Relaxed structures from a DFT study of interstitial H near the interface of Si3N4 on the polar faces of Al0.25Ga0.75N

They can include metastable forms and reference structures, such as a clean host or a free molecule. Learned potentials proposed many of the starting structures, and made any amorphous part.

A periodic cell (Al40Ga110H43N292Si100, charge -1), relaxed in HSE06:
585
Lattice="11.0371 11.4701 0 -11.9201 11.4701 0 -0.3003 -0.2072 23.7841" pbc="T T T"
H -4.164 10.308 0.021
H 7.587 10.326 0.039
N 9.711 12.715 0.375
N 0.042 6.629 0.535
N -1.714 12.668 0.472
N -0.395 18.076 0.536
N -2.301 4.414 0.667
N -2.744 15.878 0.68
N -1.367 21.063 0.736
N 0.747 3.491 0.841
N 2.133 8.898 0.849
N -0.907 9.677 0.83
N -7.139 11.074 0.771
N 4.318 11.074 0.768
N -10.176 11.905 0.835
N -4.919 13.452 0.807
N 6.547 13.451 0.798
N -8.068 14.202 0.83
N 3.39 14.187 0.831
N 0.314 14.987 0.835
N -5.828 16.498 0.763
N 5.649 16.497 0.766
N -3.173 7.373 0.922
N -6.241 8.047 0.921
N 5.264 8.049 0.921
N -3.617 18.831 0.925
N 1.655 20.396 0.873
N 3.103 5.802 0.974
N -3.994 10.416 1.008
N 7.571 10.44 1.04
N 1.206 11.883 0.96
N 2.656 17.285 0.972
Ga -3.17 13.97 1.245
Ga 8.314 13.955 1.203
Ga -1.334 7.85 1.333
Al -2.217 10.966 1.321
Ga -1.776 19.308 1.332
Al 0.379 1.532 1.372
Ga -0.517 4.844 1.393
Ga -3.638 5.568 1.44
Ga 1.791 7.046 1.374
Al 0.848 10.186 1.425
Al 9.412 10.998 1.406
Ga -5.368 11.741 1.421
Ga 6.15 11.724 1.397
Ga -8.521 12.371 1.424
Ga 2.936 12.361 1.435
Al -0.027 13.145 1.354
Ga -6.227 14.665 1.397
Ga 5.25 14.656 1.398
Ga -0.962 16.338 1.395
Ga -4.088 17.042 1.447
Ga 1.344 18.543 1.375
Al 0.315 21.742 1.412
Ga 2.565 4.081 1.455
Al 4.769 6.272 1.455
Ga -4.494 8.63 1.545
Ga 7.019 8.661 1.544
Ga -7.6 9.34 1.495
Ga 3.914 9.329 1.496
Ga 2.14 15.57 1.457
Al 4.322 17.743 1.456
H 10.873 11.485 2.035
N -2.245 10.937 3.238
N 8.365 13.971 3.237
N 0.385 1.79 3.314
N -0.511 4.85 3.309
N -1.375 7.842 3.295
N 0.864 10.075 3.333
N 9.166 10.903 3.348
N -0.08 13.225 3.272
N -3.122 13.985 3.255
N -0.952 16.314 3.31
N -1.815 19.308 3.299
N 0.424 21.55 3.343
N 2.586 4.06 3.407
N -3.647 5.541 3.365
N -6.647 6.327 3.377
N 4.83 6.326 3.377
N 1.733 7.113 3.374
N -7.576 9.322 3.425
N 3.898 9.319 3.423
N -5.384 11.673 3.373
N 6.081 11.665 3.359
N -8.416 12.427 3.382
N 3.052 12.426 3.383
N -6.251 14.791 3.359
N 5.226 14.787 3.358
N 2.137 15.523 3.405
N -4.091 17.014 3.372
N 1.293 18.582 3.377
N -4.526 8.611 3.454
N 6.941 8.604 3.456
Ga -2.268 4.27 3.94
Al 3.046 5.829 3.914
Ga -0.929 9.645 3.93
Ga -10.23 11.922 3.921
Ga 1.249 11.916 3.913
Ga -1.818 12.712 3.941
Ga 9.677 12.691 3.944
Ga -4.918 13.482 3.924
Ga 6.571 13.469 3.909
Al 2.601 17.301 3.915
Ga -1.375 21.126 3.945
Ga 0.815 3.531 3.973
Ga -0.033 6.605 3.99
Ga -3.145 7.335 3.974
Al -6.262 8.079 4.012
Al 5.217 8.074 4.013
Al 2.142 8.852 3.997
Ga -4.021 10.432 3.969
Ga 7.428 10.421 4.003
Ga -7.13 11.144 4.032
Ga 4.348 11.144 4.028
Ga -8.014 14.225 3.985
Ga 3.468 14.224 3.986
Ga 0.365 14.991 3.963
Ga -2.713 15.758 3.951
Al -5.828 16.525 3.976
Al 5.652 16.521 3.971
Ga -0.473 18.08 3.992
Ga -3.588 18.816 3.977
Al 1.696 20.33 3.992
N 3.002 5.843 5.848
N 2.561 17.31 5.848
N -1.377 1.227 5.91
N 0.781 3.552 5.935
N -2.224 4.295 5.898
N -0.031 6.558 5.944
N -3.141 7.357 5.913
N -6.282 8.126 5.894
N 5.191 8.125 5.896
N -9.31 8.849 5.901
N 2.165 8.851 5.9
N -0.941 9.649 5.883
N -4.052 10.452 5.923
N -10.218 11.93 5.902
N 1.253 11.929 5.89
N -1.82 12.695 5.895
N -4.928 13.426 5.901
N 6.549 13.422 5.895
N -8.021 14.22 5.932
N 3.456 14.218 5.93
N 0.336 15.011 5.92
N -2.665 15.768 5.903
N -5.81 16.511 5.863
N 5.669 16.51 5.859
N -0.471 18.024 5.946
N -3.584 18.828 5.919
N -1.379 21.114 5.904
N 7.406 10.446 5.958
N -7.105 11.128 5.987
N 4.367 11.128 5.985
Ga -2.714 2.493 6.509
Ga 2.573 4.052 6.522
Al -0.495 4.8 6.523
Ga -3.601 5.552 6.492
Ga -6.702 6.317 6.51
Ga 4.774 6.318 6.514
Al 1.724 7.091 6.488
Ga -1.364 7.871 6.531
Ga -4.5 8.641 6.501
Ga 6.973 8.637 6.514
Al -7.582 9.363 6.52
Al 3.896 9.363 6.521
Ga -10.643 10.145 6.548
Ga 0.834 10.144 6.544
Ga -2.265 10.915 6.541
Ga 9.208 10.913 6.539
Al -5.369 11.681 6.529
Al 6.102 11.682 6.539
Ga -3.156 13.967 6.511
Ga -6.249 14.726 6.53
Ga 5.233 14.723 6.525
Ga 2.131 15.52 6.518
Al -0.934 16.27 6.522
Ga -4.044 17.027 6.496
Al 1.283 18.563 6.487
Ga -1.805 19.34 6.537
Ga 0.39 1.739 6.554
Ga -8.463 12.433 6.563
Ga 3.013 12.432 6.559
Ga -0.054 13.206 6.554
N -0.488 4.79 8.422
N -3.65 5.551 8.431
N 1.727 7.093 8.381
N -4.531 8.624 8.448
N -7.554 9.326 8.413
N 3.923 9.327 8.414
N -5.38 11.684 8.436
N 6.091 11.687 8.444
N -0.927 16.257 8.42
N -4.092 17.02 8.435
N 1.286 18.562 8.381
N 0.419 1.699 8.532
N -2.723 2.5 8.456
N 2.614 4.006 8.486
N -6.651 6.313 8.473
N 4.827 6.312 8.476
N -1.373 7.909 8.475
N 6.944 8.619 8.46
N -10.63 10.188 8.526
N 0.846 10.188 8.52
N -2.266 10.912 8.495
N 9.211 10.911 8.499
N -8.493 12.469 8.529
N 2.981 12.469 8.525
N -0.024 13.168 8.527
N -3.161 13.969 8.455
N -6.286 14.751 8.492
N 5.191 14.752 8.488
N 2.171 15.476 8.481
N -1.814 19.375 8.481
Ga -2.28 4.307 9.027
Al -5.371 5.03 9.046
Ga -0.038 6.6 9.023
Ga -3.164 7.356 9.013
Al -6.255 8.087 9.025
Al 5.222 8.086 9.03
Ga -2.72 15.778 9.027
Al -5.813 16.5 9.049
Ga -0.478 18.07 9.024
Ga -3.606 18.825 9.018
Ga -1.39 1.233 9.104
Ga 0.845 3.514 9.127
Ga 3.022 5.812 9.089
Ga -9.323 8.855 9.107
Ga 2.155 8.854 9.106
Ga -4.051 10.406 9.082
Ga 7.426 10.406 9.082
Ga -7.166 11.131 9.061
Ga 4.309 11.132 9.065
Ga -1.831 12.703 9.106
Ga -4.938 13.467 9.089
Ga 6.54 13.469 9.091
Al -8.02 14.226 9.102
Al 3.458 14.226 9.098
Ga 0.404 14.983 9.127
Ga 2.581 17.283 9.087
Ga -0.918 9.691 9.188
Al -10.201 11.922 9.165
Al 1.276 11.921 9.164
Ga -1.36 21.161 9.187
N -5.35 4.998 10.943
N -0.019 6.64 10.949
N -3.136 7.378 10.923
N -6.267 8.082 10.915
N 5.209 8.082 10.918
N -5.792 16.468 10.945
N -0.459 18.108 10.95
N -3.578 18.847 10.928
N -2.283 4.311 10.952
N 2.964 5.841 11.038
N -4.048 10.408 11.048
N 7.429 10.408 11.05
N -7.212 11.043 11.004
N 4.264 11.044 11.006
N -8.017 14.233 11.003
N 3.461 14.233 11
N -2.724 15.78 10.952
N 2.523 17.31 11.036
N -1.411 1.293 11.051
N 0.82 3.496 11.127
N -9.3 8.803 11.077
N 2.176 8.804 11.076
N -10.232 11.92 11.091
N 1.245 11.919 11.088
N -1.852 12.763 11.051
N -4.881 13.448 11.062
N 6.596 13.449 11.064
N 0.379 14.964 11.126
N -0.922 9.752 11.209
N -1.363 21.221 11.211
Ga -0.51 4.863 11.524
Ga -0.951 16.333 11.524
Al 0.353 1.707 11.642
Al -2.692 2.576 11.575
Ga -3.618 5.616 11.579
Ga -6.696 6.269 11.555
Ga 4.782 6.268 11.556
Ga -1.382 7.897 11.601
Ga -4.496 8.592 11.562
Ga 6.982 8.592 11.563
Al -7.553 9.261 11.598
Al 3.924 9.262 11.6
Ga -5.455 11.635 11.591
Ga 6.023 11.635 11.591
Al -0.088 13.177 11.643
Al -3.134 14.047 11.575
Ga -6.251 14.697 11.627
Ga 5.227 14.697 11.626
Ga -4.059 17.086 11.581
Ga -1.822 19.367 11.602
Al 1.667 7.07 11.674
Ga 9.131 11.025 11.749
Ga -8.443 12.434 11.702
Ga 3.033 12.434 11.702
Al 1.227 18.54 11.675
Ga 2.603 4.056 11.779
Ga -2.348 11.024 11.751
Ga 2.163 15.526 11.779
Ga -10.537 10.115 11.863
Ga 0.941 10.115 11.863
H 0.237 1.51 13.221
H -0.203 12.978 13.222
H -8.204 12.591 13.286
H 3.263 12.591 13.285
N -2.537 2.944 13.382
N -4.505 8.272 13.449
N -5.824 11.494 13.425
N 5.653 11.496 13.426
N -2.977 14.414 13.382
N -0.684 5.198 13.452
N -3.404 5.765 13.495
N -6.471 6.101 13.454
N 5.007 6.101 13.454
N 1.385 7.156 13.547
N -1.495 7.81 13.494
N 6.974 8.272 13.45
N -1.125 16.667 13.452
N -3.845 17.234 13.496
N 0.945 18.625 13.548
N -1.935 19.279 13.495
N -7.426 8.685 13.552
N 4.051 8.685 13.553
N 2.946 4.279 13.657
N -6.351 14.608 13.732
N 5.127 14.609 13.733
N 2.505 15.749 13.658
N -9.909 9.831 13.814
N 1.569 9.832 13.813
N -2.901 11.475 13.807
N 8.577 11.475 13.808
H -0.02 4.533 13.876
Si -2.327 4.564 13.928
H -7.22 9.617 13.943
H 4.258 9.617 13.944
H -5.381 14.863 13.947
H 6.098 14.864 13.945
Si -2.768 16.033 13.928
H -0.461 16.003 13.876
Si -3.09 7.407 14.006
Si -5.996 7.611 14.04
Si 5.483 7.611 14.04
Si -3.531 18.877 14.006
Si -0.221 6.839 14.113
Si -0.662 18.308 14.114
Si -7.374 16.121 14.214
Si 4.105 16.122 14.215
H 0.45 2.649 14.306
Si 2.377 8.347 14.313
H 0.009 14.12 14.306
Si 1.936 19.816 14.313
H -2.161 10.983 14.359
H 9.316 10.983 14.359
Si -4.524 11.196 14.489
Si 6.954 11.196 14.489
Si -6.313 12.823 14.453
Si 5.169 12.825 14.456
Si -3.079 13.196 14.566
Si 8.401 13.196 14.566
N 0.553 3.391 15.008
N 0.112 14.861 15.009
Si 2.171 3.908 15.124
Si -10.582 10.605 15.11
Si 0.897 10.607 15.109
N -4.658 12.862 15.148
Si 1.731 15.379 15.125
N 6.821 12.862 15.151
N -10.394 12.276 15.377
N 1.087 12.278 15.379
N -0.805 10.657 15.529
N -1.247 22.124 15.529
N -2.276 4.316 15.595
N -2.717 15.786 15.595
N -3.022 7.855 15.712
N -8.553 14.217 15.705
N 2.926 14.218 15.706
N -3.463 19.324 15.712
N -1.377 1.84 15.764
N -5.797 7.658 15.751
N 5.682 7.658 15.751
N -4.895 10.183 15.787
N 6.583 10.182 15.786
N -7.262 11.949 15.768
N 4.218 11.95 15.769
N -1.819 13.311 15.764
N -0.394 6.79 15.864
N -7.225 16.31 15.945
N 4.253 16.311 15.947
N -0.835 18.259 15.865
Si -0.862 3.461 16.025
N -8.676 8.049 16.004
N 2.802 8.05 16.003
Si -1.304 14.931 16.025
Si -0.097 0.81 16.135
Si -0.537 12.283 16.135
Si -8.898 12.656 16.142
Si 2.583 12.657 16.143
H -2.439 5.106 16.203
H -2.881 16.577 16.202
N 1.939 5.257 16.25
Si -4.45 8.593 16.289
Si 7.028 8.592 16.288
N 1.498 16.728 16.253
Si -1.679 7.584 16.747
Si -7.112 7.936 16.744
Si 4.367 7.934 16.744
N -10.199 10.024 16.747
N 1.28 10.025 16.746
Si -2.12 19.055 16.748
Si -6.213 10.873 16.777
Si 5.266 10.871 16.777
Si -7.392 14.821 16.84
Si 4.087 14.822 16.842
H -5.509 13.534 16.926
H 5.967 13.533 16.925
Si 0.484 5.754 17.006
Si 0.043 17.225 17.007
Si 3.432 5.4 17.054
Si -0.37 10.204 17.148
Si 2.991 16.872 17.056
Si -0.812 21.673 17.15
Si -8.975 9.165 17.448
Si 2.503 9.164 17.445
N -7.243 9.582 17.373
N 4.236 9.581 17.373
N -0.416 4.22 17.466
N -0.856 15.688 17.466
N -6.237 13.838 17.577
N 5.241 13.837 17.579
H -4.67 6.059 17.699
H -5.111 17.524 17.691
N -1.187 8.921 17.783
N -9.335 12.835 17.785
N 2.148 12.836 17.787
N -1.624 20.387 17.786
N -0.148 0.318 17.856
N -2.08 6.436 17.943
N 4.046 6.709 17.948
N -0.588 11.79 17.857
N -2.522 17.905 17.942
N 3.605 18.18 17.95
N -4.404 8.776 18.003
N 7.074 8.773 18.001
N -5.086 11.6 18.03
N 6.395 11.598 18.028
N 3.49 4.013 18.057
N 3.048 15.483 18.059
H -9.891 12.099 18.191
H 1.595 12.097 18.194
N 0.6 6.754 18.435
N 0.157 18.222 18.439
H 8.305 13.621 18.497
H -3.192 13.623 18.554
Si -3.994 17.469 18.649
Si -3.55 6.001 18.654
Si -4.118 10.37 18.727
Si 7.36 10.366 18.728
Si -9.248 14.207 18.796
Si 2.228 14.209 18.798
Si -1.419 3.897 18.908
Si -1.862 15.368 18.905
N -1.832 2.216 18.962
Si -6.03 12.761 19.01
Si 5.457 12.757 19.009
N -2.271 13.687 18.974
N -3.126 4.438 19.201
Si -0.911 6.519 19.228
N -9.375 8.851 19.185
N 2.103 8.85 19.179
N -3.568 15.906 19.198
Si -1.357 17.991 19.23
Si -1.119 0.692 19.274
N -2.508 10.681 19.346
N 8.971 10.677 19.34
Si -1.559 12.162 19.274
Si -1.377 9.305 19.483
Si -1.819 20.775 19.486
Si -4.981 8.133 19.568
Si 6.492 8.13 19.566
Si 4.267 6.282 19.67
Si 3.827 17.757 19.671
N 1.302 3.039 19.821
Si 1.599 7.269 19.786
N -6.945 11.41 19.806
N 4.53 11.415 19.804
N 0.854 14.507 19.822
Si 1.155 18.742 19.789
N -0.546 4.986 19.93
N -0.992 16.455 19.93
N -8.094 13.764 19.964
N 3.367 13.774 19.983
N -6.5 16.381 20.022
N 4.975 16.385 20.026
N 2.56 5.867 20.124
N -3.983 6.871 20.101
N -6.588 7.934 20.116
N 4.885 7.928 20.115
N 2.117 17.338 20.124
N -4.429 18.336 20.096
N -1.586 7.783 20.164
N -4.841 9.761 20.166
N 6.624 9.758 20.16
N -5.521 13.961 20.223
N 5.949 13.964 20.221
N -2.032 19.252 20.169
Si -4.377 4.063 20.296
Si -4.818 15.532 20.295
N -0.032 9.898 20.429
Si -9.765 10.072 20.426
Si 1.712 10.07 20.418
N -9.784 11.798 20.357
N 1.692 11.797 20.353
N -0.473 21.368 20.433
Si 1.123 4.66 20.477
Si 0.679 16.134 20.467
Si 4.772 9.746 20.647
Si -7.027 14.842 20.612
Si 4.448 14.847 20.613
Si -6.699 9.75 20.651
Si -8.151 12.206 20.657
Si 3.324 12.209 20.654
Si 1.122 1.607 20.906
H -0.389 10.71 20.946
Si 0.683 13.076 20.904
N -0.498 0.946 20.983
N -0.934 12.41 20.996
H -0.832 22.177 20.953
Si -2.786 7.384 21.32
H 0.143 8.223 21.344
Si -3.238 18.853 21.32
N 0.693 7.366 21.395
N 0.247 18.833 21.398
H -0.296 19.694 21.353
N -8.339 9.899 21.515
N 3.129 9.895 21.511
Si -4.221 10.1 21.765
Si 7.238 10.104 21.76
N -4.133 4.333 22.031
N -3.548 11.753 22.018
N 7.901 11.762 21.956
N -4.575 15.798 22.033
N 0.772 4.831 22.189
N -1.935 6.045 22.21
N -3.278 8.754 22.171
N 8.176 8.75 22.161
N 5.516 10.149 22.243
N -5.948 10.155 22.247
N 0.329 16.298 22.179
N -2.38 17.505 22.213
N -1.372 3.063 22.339
H -4.353 12.303 22.334
H 7.094 12.311 22.268
N -7.843 12.419 22.329
N 3.62 12.412 22.331
N -7.415 15.118 22.263
N 4.065 15.117 22.269
Si -1.701 1.277 22.357
N 1.673 2.313 22.38
H -6.02 6.14 22.396
H 5.46 6.14 22.393
Si -2.11 12.727 22.379
N 1.224 13.769 22.392
N -1.813 14.506 22.384
Si -0.168 6.24 22.497
Si -0.612 17.708 22.5
Si -2.515 4.414 22.679
Si -2.965 15.88 22.692
Si -7.425 10.835 22.808
Si 4.048 10.829 22.804
Si -6.161 16.221 22.794
Si 5.321 16.222 22.797
Si 0.362 3.342 22.906
Si -8.504 13.885 22.898
Si 2.979 13.885 22.896
Si -0.074 14.82 22.896
H -1.8 20.801 23.51
H 1.899 8.68 23.613
H -1.255 9.454 23.593
H 1.411 20.191 23.637
H -3.525 7.323 23.697
H -6.513 7.891 23.686
H 4.994 7.897 23.686
H -3.97 18.78 23.7
